{"formula": "Y₃CuTe₅", "sg": "Pbam", "case": "(010) slab", "xc": "r²SCAN", "specific surface energy [J m-2]": 0.2}
{"formula": "HfTi₂Cr₃Ge₃", "sg": "Amm2", "case": "(140) slab", "xc": "GGA-PBEsol", "specific surface energy [J m-2]": 2.2}
{"formula": "TaOsC", "sg": "P3", "xc": "r²SCAN", "formation energy [eV atom⁻¹]": -0.3}
{"formula": "Cu2Sb-type MnAlGe", "sg": "P4/nmm", "xc": "GGA-PBEsol", "largest atomic magnetic moment [μ_B]": 1.72, "net magnetization [T]": 0.47, "magnitude of the spin polarization at the Fermi level [%]": 59, "lowest energy among non-FM spin configurations, referenced to FM [meV per magnetic atom]": 7, "measured": "ordered moment = 1.7 μB (Cu2Sb type, for Mn, M(I) site), saturation magnetisation = 0.369 T (tetragonal, single crystal, 298 K, magnetization curves)"}
{"formula": "GaAlTeS", "sg": "R3m", "xc": "r²SCAN+rVV10", "formation energy [eV atom⁻¹]": -0.6}
{"formula": "TiVMn4Al2", "sg": "P4/mmm", "case": "double counting: fixed, bands: r2scan, kelvin: 600", "xc": "r²SCAN+DMFT at 600 K with a fixed double counting, paramagnetic", "PM-state E_gap (DMFT) [eV]": 0.0, "maximum persistent local magnetic moment along one axis in the paramagnetic state (DMFT) [μ_B]": 1.33, "maximum instantaneous local moment along a single axis (DMFT) [μ_B]": 2.33}
{"formula": "Cs₃RbPb₂Sn₂", "sg": "Cc", "xc": "r²SCAN+rVV10", "D_calc [g/cm^3]": 5.03, "formation energy ΔE_cp relative to the most competing phases [meV atom⁻¹]": 23, "atomisation energy per atom [eV atom⁻¹]": 2.43}
{"formula": "FeRhAl₂", "sg": "I4/mmm", "case": "(100) slab", "xc": "r²SCAN", "specific surface energy [J m-2]": 2.0}
{"formula": "Hf₃Mn₄Ni₉", "sg": "P3̄m1", "xc": "r²SCAN", "remark": "the magnetic order is undecided", "largest atomic magnetic moment [μ_B]": 3.76, "net magnetization [T]": 0.38, "magnitude of the spin polarization at the Fermi level [%]": 60, "lowest energy among non-FM spin configurations, referenced to FM [meV per magnetic atom]": -126}
{"formula": "Th3Ga2S2", "sg": "Immm", "xc": "r²SCAN", "mean atomic volume [Å³ per atom]": 25}
{"formula": "V₂Cr₄Ga₃N₃", "sg": "Cmcm", "xc": "r²SCAN", "D_calc [g/cm^3]": 6.60, "formation energy ΔE_cp relative to the most competing phases [meV atom⁻¹]": 49, "atomisation energy per atom [eV atom⁻¹]": 4.46, "density of states at the Fermi level [per eV per atom]": 0.29}
{"formula": "CaB₂O₄", "sg": "P2₁/c", "xc": "r²SCAN", "net magnetization [Bohr magnetons per atom]": 0.0}
{"formula": "In₂SiSe₅", "sg": "P2₁/c", "xc": "r²SCAN+rVV10", "formation energy [eV atom⁻¹]": -0.6}
{"formula": "BaAlSn₃", "sg": "Pnma", "xc": "r²SCAN", "formation energy [eV atom⁻¹]": -0.3}
{"formula": "BaSrRuNbO₆", "sg": "F4̄3m", "xc": "r²SCAN", "mean atomic volume [Å³ per atom]": 13}
{"formula": "VMn₂Co₃B₃", "sg": "Pmma", "case": "(311) slab", "xc": "r²SCAN", "WF [eV]": 4.8}
{"formula": "TiRu₃O₈", "sg": "Immm", "xc": "r²SCAN", "formation energy [eV atom⁻¹]": -1.7}
{"formula": "Ti2Zn3Si", "sg": "P63/mmc", "xc": "r²SCAN", "formation energy [eV atom⁻¹]": -0.3}
{"formula": "Na₃Mn₂P₃", "sg": "R3̄m", "xc": "r²SCAN", "net magnetization [Bohr magnetons per atom]": 0.0}
{"formula": "Tl₄Sb₄TeS₇", "sg": "P1", "xc": "G0W0 with spin-orbit coupling", "calculated bandgap energy [eV]": 0.9}
{"formula": "B₁₄Se₅", "sg": "Cmcm", "case": "(001) slab", "xc": "r²SCAN+rVV10", "WF [eV]": 5.8}
{"formula": "rhombohedral InSe", "case": "gap: G0W0, wavelength: 589, thickness: 500", "xc": "G0W0 from r²SCAN", "calculated G0W0 band gap to which the spectrum is shifted [eV]": 1.44, "measured": "band gap = 1.29 eV (γ)"}
{"formula": "CrHfO₅", "sg": "C2", "xc": "r²SCAN+rVV10", "net magnetization [Bohr magnetons per atom]": 0.0}
{"formula": "NiAs-type MnO", "sg": "P6₃/mmc", "xc": "HSE", "HSE06 mean altermagnetic band splitting [eV]": 0.113}
{"formula": "Os₂TaIn", "sg": "Fm3̄m", "xc": "HSE", "calculated E_g^dir [eV]": 1.01}
{"formula": "Ca2SnSiTe6", "sg": "P-1", "xc": "r²SCAN", "formation energy [eV atom⁻¹]": -0.8}
{"formula": "Cu₆HfO₈", "sg": "Fm3̄m", "xc": "r²SCAN+U", "m_net per magnetic atom (spins free to rotate) [μ_B]": 0.00}
{"formula": "SrNiPd4", "sg": "P-6m2", "case": "(11-21) surface", "xc": "r²SCAN", "specific surface energy [J m-2]": 1.3}
{"formula": "ScCrS₃", "sg": "P6₃22", "xc": "r²SCAN", "D_calc [g/cm^3]": 3.35, "formation energy ΔE_cp relative to the most competing phases [meV atom⁻¹]": 53, "atomisation energy per atom [eV atom⁻¹]": 4.84}
{"formula": "Cu4ZrO4", "sg": "P-1", "xc": "r²SCAN", "mean atomic volume [Å³ per atom]": 11}
{"formula": "Lu₂Fe₃CoSi₄", "sg": "C222", "xc": "r²SCAN", "largest atomic magnetic moment [μ_B]": 2.26, "net magnetization [T]": 0.00, "magnitude of the spin polarization at the Fermi level [%]": 0.00, "lowest energy among non-FM spin configurations, referenced to FM [meV per magnetic atom]": -27.9}
{"formula": "MnFe₂Al₂", "sg": "I4mm", "case": "(107) slab", "xc": "r²SCAN", "specific surface energy [J m-2]": 1.9}